We ran r2SCAN+rVV10 on Ca2RhSi (space group R3m, No. 160) and found that its bulk modulus K is 36 GPa.